{"compound": "Sn8LiRb4TeBr3Cl16", "space_group": "P1, no. 1", "method": "r2SCAN, on the structure from HSEsol", "high-frequency dielectric constant calculated with r2SCAN": 3.94}